1. MgPb3SnSe5 in R3m, rhombohedral: r2SCAN calculated direct band gap 0.508 eV
2. HfTiWSn in P4mm, tetragonal: HSE06 (remark: without LO-TO splitting) ω_max(Γ) 275 1/cm
3. ordered LaAl0.5Ga0.5O3 in R-3, rhombohedral: HSE06 (remark: doubtful: the cell and its end members may not have kept one structure) energy of mixing ΔE_mix (reference states: LaAlO3 and LaGaO3, both in space group R-3c) 3.739 meV atom⁻¹
4. Ga2AlP2Bi in I-4m2, tetragonal: PET-OMAD-S (machine-learned potential) lowest optical-branch frequency at the BZ center (negative for an imaginary mode) 55.20 1/cm
5. Cu2GeCl6 in R-3, rhombohedral, at the lattice parameters of Cu2SnCl6: PET-OMat-S+D3(BJ) (machine-learned potential) lowest optical-branch frequency at the BZ center (negative for an imaginary mode) 58.91 1/cm
6. rock-salt CaSe in Fm-3m: r2SCAN incompressibility 52 GPa [measured: bulk modulus 49 GPa (NaCl type, mean cation polyhedral modulus, equals crystal's by symmetry)]
7. Na2LiRhH6 in P-3m1, trigonal, -0.8% (0001) biaxial strain: PBEsol mean atomic volume 11.3 Å^3/atom
8. ordered BeS0.2Te0.8 in R3m, rhombohedral, +1% (10-10) biaxial strain: HSEsol calculated direct band gap 2.568 eV
9. CdGa4Sb4Te in R3m, rhombohedral, at the lattice parameters of CdGa4Bi4Te: PBEsol (remark: without LO-TO splitting) ω_max(Γ) 193 1/cm
10. H4SnNCl3 in R3, rhombohedral, at a pressure of 3 GPa: LDA mean atomic volume 16.0 Å^3/atom
11. GaAl2As3 in I-4m2, tetragonal, uniaxially strained by +1% along [001]: PBEsol on HSE06 bands + spin-orbit coupling spherically averaged electron mobility μn (300 K) 421.6 cm² V⁻¹ s⁻¹, electron mobility parallel to the applied stress at 300 K 531.7 cm² V⁻¹ s⁻¹, electron mobility μe at 300 K averaged over directions normal to the stress axis 366.6 cm² V⁻¹ s⁻¹, μh (300 K, directional average) 281.5 cm² V⁻¹ s⁻¹, μp (∥ stress, 300 K) 239.9 cm² V⁻¹ s⁻¹, mean transverse hole mobility μh (⊥ loading axis, T = 300 K) 302.3 cm² V⁻¹ s⁻¹
12. ZrZn5 in P2/m, monoclinic: PBEsol mean atomic volume 15.3 Å^3/atom
13. ordered LiIn0.5Ga0.5Te2 in I-4, tetragonal: r2SCAN mean atomic volume 31.7 Å^3/atom
14. Ta2WTiC4 in Amm2, orthorhombic: PBEsol electrical resistivity at 300 K 91.5 μΩ cm
15. ordered Sn0.25Si0.75 in Cm, monoclinic: HISS+SOC calculated band gap 0.76 eV
16. NbMoSeTe3 in P3m1, trigonal, +1.5% (0001) biaxial strain: rVV10 spin polarisation of the electronic states near the Fermi level -25.54 %, largest atomic spin magnetic moment 0.392 μ_B, strain energy 4.582 meV atom⁻¹, average in-plane stress (tensile positive) 1.834 GPa
17. CuAg in I41/amd, tetragonal: PBEsol DOS within ~0.2 eV of EF 0.295 states/eV per atom, avg. Fermi velocity vF 11.25 10⁵ m/s, G_VRH 26.56 GPa, VRH Young's modulus 74.89 GPa, elastic stiffness c11 149.2 GPa, elastic stiffness c12 143.4 GPa
18. ordered AlTe0.5Se0.25S0.25 in R3m, rhombohedral: rVV10 mean atomic volume 27.8 Å^3/atom
19. Ir3In2Al in P4/mmm, tetragonal: r²SCAN+SOC mean atomic volume 15.7 Å^3/atom
20. ordered Cd0.75Hg0.25S0.5Te0.5 in P3m1, trigonal: PBEsol mean atomic volume 29.3 Å^3/atom
21. ordered Sc0.5In0.5WN3 in Pm, monoclinic, (100) plane strained biaxially by -3%, remaining dimensions unchanged: r2SCAN strain energy 27.71 meV atom⁻¹, average in-plane stress (tensile positive) -11.04 GPa
22. BaZn3Si in I4mm, tetragonal: PBEsol incompressibility 62 GPa
23. TaV3WRu in Imm2: PBEsol formation energy from the elements -0.18 eV atom⁻¹
24. BeAg2GeSe4 in I-42m: r2SCAN density 5.523 g/cm^3, ⟨dNN⟩ 2.382 Å, cell length a 5.380 Å, unit-cell parameter c 12.74 Å, average distance between Ag and its 4 nearest neighbours 2.640 Å